Calculated properties

compound	case	method	remark	result
Cl-terminated Si$_{0.5}$Ge$_{0.5}$(100)-(2×1) with one Cl per dimer atom	etch step (*Si)GeCl3 + *Si-Cl → *Si-*Si + GeCl4(g), where the two that stay were already bonded before the step (GeCl4 leaving, with a neighbour's Cl; once the site has reacted with 2 HCl), at the Ge that starts bonded to Cl at 2.15, Cl at 2.16, Cl at 2.16 and Si at 2.45 Å, whose 2.45 Å bond breaks, 1.22 nm² cell	HSE06-D3(BJ)//r2SCAN+rVV10	r2SCAN+rVV10 missed its lab check on barriers; a higher saddle may lie on the way; includes the strain of a crowded layer; its electronic state is in doubt; one random arrangement of the alloy; the saddle covers only part of the step	activation barrier 1.71 eV
α-cristobalite SiO$_{2}$(101) slab with 4.9 single Si–OH groups per square nanometer of surface	reaction O-Sc(C5H5)2* + H2O → O-Sc(C5H5)(OH)* + CpH (co-reactant's ligand exchange; following O-H* + ScCp3 → O-Sc(C5H5)2* + CpH; the grafted Sc is bonded to one O and one OH of the surface), 1.63 nm² cell	HSE06-D3(BJ)//r2SCAN+rVV10 with a ωB97M-V cluster correction	r2SCAN+rVV10 missed its lab check on barriers	activation barrier (from the adsorbed state) 1.31 eV; transition-state energy (relative to the separated reactants) 0.21 eV; reverse barrier (from the adsorbed products) 0.66 eV
bixbyite-structure In$_{2}$O$_{3}$(111) surface hydroxylated with 3.4 bridge-bonded OH per nm²	reaction O-H* + SnCl4 → O-SnCl3* + HCl (first ligand exchange), 1.78 nm² cell	RPBE//r2SCAN+rVV10	r2SCAN+rVV10 missed its lab check on barriers; a lower path may exist	activation barrier (from the adsorbed state) 1.15 eV; transition-state energy (relative to the separated reactants) 0.97 eV; reverse barrier (from the adsorbed products) 0.42 eV; overall barrier (largest rise from any state to a later one, desorption included) 1.15 eV
clean amorphous InGaZnO$_{4}$ surface	etch step COF2(g) → COF (on 1 Ga and 1 O) + F (on 2 Zn), with the surface's O-Ga and In-O formed (COF2 breaking its C-F bond), 1.16 nm² cell	r2SCAN+rVV10	not checked against measurements; a higher saddle may lie on the way; one patch of a glass that a learned potential made; the path starts from an adduct; the saddle covers only a later part of the step	activation barrier (from the adsorbed state) 0.28 eV; transition-state energy (relative to the separated reactants) -1.20 eV; overall barrier (largest rise from any state to a later one) 0.28 eV
amorphous AlOF model	ligand transfer F* + HCOOH → HCOO* + HF, which hands HCOO to a top Al atom (originally bonded to 4 F and 2 O), 1.39 nm² cell	rev-vdW-DF2//r2SCAN+rVV10	r2SCAN+rVV10 missed its lab check on barriers; a higher saddle may lie on the way; one site of one small amorphous model; other bonds change too; the barrier may be largely the molecule's release from another site; the starting site has a lower form	activation barrier (from the adsorbed state) 2.32 eV
clean GaP(001) with the (2×4) mixed-dimer reconstruction	reaction Ga(C2H5)3(g) → Ga(C2H5)2* + C2H5* (dissociative adsorption; Ga(C2H5)2 goes to the P atom and C2H5 to the Ga atom) at the two atoms of one dimer (bare Ga and bare P), 2.36 nm² cell	RPBE//r2SCAN+rVV10	r2SCAN+rVV10 missed its lab check on barriers	activation barrier (from the adsorbed state) 0.21 eV; transition-state energy (relative to the separated reactants) 0.24 eV; reverse barrier 0.92 eV; overall barrier (largest rise from any state to a later one) 0.24 eV
clean Ge(001)-(2×1) apart from the reaction site	reaction AsHC(CH3)3* → AsH* + H* + CH2C(CH3)2(g) (β-hydride elimination; the group's β H atom goes to a surface Ge atom that is two bonds from its site) at the two atoms of one dimer (Ge-AsHC(CH3)3 and Ge-H), 2.56 nm² cell	HSE06-D3(BJ)//r2SCAN+rVV10	not checked against measurements; a lower path may exist	activation barrier 2.55 eV; reverse barrier (from the adsorbed products) 1.51 eV
hydroxylated β-Ga$_{2}$O$_{3}$(010) with 5.8 terminal and 5.8 bridging OH/nm²	reaction O-H* + Ga(NEt2)3 → O-Ga(NEt2)2* + HNEt2 (first ligand exchange), 1.37 nm² cell	rev-vdW-DF2//r2SCAN+rVV10	r2SCAN+rVV10 missed its lab check on barriers	activation barrier (from the adsorbed state) 0.10 eV; transition-state energy (relative to the separated reactants) -1.40 eV; reverse barrier (from the adsorbed products) 0.05 eV
(111)-oriented silicon in which every top surface atom carries one H atom	etch step (*Si)3Si(OCH3) + H2O(g) → (*Si)2Si(OCH3)(OH) + *SiH (H2O breaking the Si-Si back bond), 1.15 nm² cell	HSE06-D3(BJ)//r2SCAN+rVV10 with a CCSD(T) cluster correction	r2SCAN+rVV10 missed its lab check on barriers	activation barrier (from the adsorbed state) 2.16 eV; transition-state energy (relative to the separated reactants) 1.91 eV; reverse barrier 1.92 eV
hydroxylated anatase TiO$_{2}$(001) with 4.7×10¹⁴ cm⁻² terminal OH groups	reaction OH* + phenol → OPh* + H2O (surface group's replacement), 1.28 nm² cell	RPBE//r2SCAN+rVV10	not checked against measurements	activation barrier (from the adsorbed state) 1.03 eV; transition-state energy (relative to the separated reactants) 1.02 eV; reverse barrier (from the adsorbed products) 0.17 eV; overall barrier (largest rise from any state to a later one, desorption included) 1.03 eV
otherwise clean GaN(10-10)	reaction NH3(g) + CH3* → NH2* + CH4(g) (exchange with a surface group; the molecule's H atom bonds to the surface group's C atom, and the rest of the molecule stays on the surface) at a surface In atom next to N, a neighbouring N bears H, 1.32 nm² cell	rev-vdW-DF2//r2SCAN+rVV10	not checked against measurements	activation barrier (from the adsorbed state) 1.55 eV; transition-state energy (relative to the separated reactants) 0.08 eV; reverse barrier (from the adsorbed products) 0.95 eV
Ta(110) at a terrace loading of 3.3 Br/nm²	etch step *TaBr + *Br → TaBr2(g) (the Ta is an adatom, and takes Br from the terrace), 1.23 nm² cell	r2SCAN+rVV10	not checked against measurements; the saddle may be that of another motion	activation barrier 0.58 eV; reverse barrier (from the adsorbed products) 0.18 eV
clean Ag(111)	reaction Ti(NMe2)4 → Ti(NMe2)3* + NMe2* (dissociative adsorption), 1.15 nm² cell	rev-vdW-DF2//r2SCAN+rVV10	r2SCAN+rVV10 missed its lab check on barriers	activation barrier (from the adsorbed state) 1.23 eV; transition-state energy (relative to the separated reactants) 0.46 eV; reverse barrier 0.49 eV; overall barrier (largest rise from any state to a later one) 1.23 eV
β-Si$_{3}$N$_{4}$(0001) surface with 6.0 NH$_{2}$/nm² and 6.0 NH/nm²	reaction N-AlMe(NH2)* + NH3 → N-Al(NH2)2* + CH4 (co-reactant's ligand exchange; following N-H* + AlMe3 → N-AlMe2* + CH4 and then N-AlMe2* + NH3 → N-AlMe(NH2)* + CH4; the grafted Al is bonded to one N and two NH2 of the surface), 1.50 nm² cell	r2SCAN+rVV10	this method missed its lab check on barriers	activation barrier (from the adsorbed state) 1.53 eV; transition-state energy (relative to the separated reactants) 1.10 eV; reverse barrier (from an intermediate) 2.28 eV
H-terminated diamond(100)-(2×1) with one H per dimer atom	etch step Cl2(g) → 2 Cl (near the surface, with no covalent bond to it), with none of the surface's bonds parted (the first reaction of Cl2 near the C-C dimer bond of (*C)2(*CH)CH), 1.01 nm² cell	HSE06-D3(BJ)//r2SCAN+rVV10	r2SCAN+rVV10 missed its lab check on barriers; a spin crossing wasn't calculated; another bond may react more easily; its electronic state is in doubt	activation barrier (from the adsorbed state) 1.85 eV; transition-state energy (relative to the separated reactants) 1.63 eV; reverse barrier 0.21 eV; overall barrier (largest rise from any state to a later one) 1.85 eV
amorphous Al$_{2}$O$_{3}$ (7.2 OH/nm²)	etch step *Al + *OH + HF(g) → *Al-F + H2O(g) (HF turning OH into H2O), 1.11 nm² cell	r2SCAN+rVV10	not checked against measurements; a barrierless path may exist; one patch of a glass that a learned potential made; other bonds change too; the surface is metastable, as it has a lower form	activation barrier (from the adsorbed state) 0.24 eV; transition-state energy (relative to the separated reactants) -0.75 eV; reverse barrier (from the adsorbed products) 0.11 eV
clean InP(111)A-2×2	reaction SiH4(g) → SiH3* + H* (dissociative adsorption; SiH3 goes to the P atom and H to the In atom) at two bonded surface atoms (bare In and bare P), 1.80 nm² cell	HSE06-D3(BJ)//r2SCAN+rVV10	r2SCAN+rVV10 missed its lab check on barriers	activation barrier (from the adsorbed state) 0.97 eV; transition-state energy (relative to the separated reactants) 0.65 eV; reverse barrier 0.90 eV; overall barrier (largest rise from any state to a later one) 0.97 eV
hydroxylated m-ZrO$_{2}$(-111) surface bearing 2.3 terminal and 2.3 bridging OH plus 2.3 H$_{2}$O per nm²	reaction O-H* + Zr(NMe2)4 → O-Zr(NMe2)3* + HNMe2 (first ligand exchange), 1.33 nm² cell	RPBE//r2SCAN+rVV10	r2SCAN+rVV10 missed its lab check on barriers; a barrierless path may exist; a lower path may exist; other bonds change too	activation barrier (from the adsorbed state) 0.05 eV; transition-state energy (relative to the separated reactants) 1.33 eV; reverse barrier (from the adsorbed products) 0.07 eV
4H-SiC(000-1) fully terminated with F, one per surface C atom	etch step F(g) → F (on its neighbour Si), with the surface's C-Si parted (the first reaction of F• near the C-Si back bond of (*Si)3CF), 0.98 nm² cell	HSE06-D3(BJ)//r2SCAN+rVV10 with a CCSD(T) cluster correction	this method missed its lab check on barriers; another bond may react more easily; on the hexagonally stacked one of this polytype's two terraces; semilocal DFT tends to lower or remove radicals' barriers	activation barrier (from the adsorbed state) 0.22 eV; transition-state energy (relative to the separated reactants) 0.21 eV
clean GaAs(110) under −1.5% biaxial strain	reaction PH3(g) → PH2* + H* (dissociative adsorption; PH2 goes to the Ga atom and H to the As atom) at two bonded surface atoms (bare Ga and bare As), 1.31 nm² cell	RPBE//r2SCAN+rVV10	r2SCAN+rVV10 missed its lab check on barriers	activation barrier (from the adsorbed state) 1.39 eV; transition-state energy (relative to the separated reactants) 1.21 eV; reverse barrier 1.12 eV
(100)-oriented β-ZrF$_{4}$ surface	ligand transfer F* + CH3COOH → CH3COO* + HF, which hands CH3COO to a top Zr atom (originally bonded to 6 F), 1.54 nm² cell	RPBE//r2SCAN+rVV10	r2SCAN+rVV10 missed its lab check on barriers; a lower path may exist	activation barrier (from the adsorbed state) 1.64 eV; transition-state energy (relative to the separated reactants) 1.11 eV; reverse barrier (from the adsorbed products) 0.22 eV
fluorinated bixbyite Y2O3(111), with 3.1 F per nm²	ligand transfer F* + TiCl4 → Cl* + TiFCl3, which hands Cl to a top Y atom (originally bonded to 3 O and 3 F), 1.94 nm² cell	ωB97M-V//r2SCAN+rVV10	r2SCAN+rVV10 missed its lab check on barriers; the products lie above the transition state; the reagent may bind far more strongly at the surface's O; the saddle covers only part of the step	activation barrier (from the adsorbed state) 1.17 eV
hydroxylated monoclinic-phase HfO$_{2}$(-111) at 2.3 terminal plus 2.3 bridging OH per nm²	reaction O-H* + SiH4 → O-SiH3* + H2 (first ligand exchange), 1.31 nm² cell	RPBE//r2SCAN+rVV10	r2SCAN+rVV10 missed its lab check on barriers; the saddle may be that of another motion	activation barrier (largest rise from a minimum to a saddle) 0.50 eV; transition-state energy (relative to the separated reactants) 1.16 eV; reverse barrier (largest rise from a minimum to a saddle) 1.48 eV; overall barrier (largest rise from any state to a later one, desorption included) 1.16 eV
LiF(100) surface	ligand transfer F* + AlF(CH3)2 → CH3* + AlF2(CH3), which hands CH3 to a top Li atom (originally bonded to 5 F), 1.18 nm² cell	r2SCAN+rVV10	this method missed its lab check on barriers; no saddle was found	activation barrier (from the adsorbed state) 3.23 eV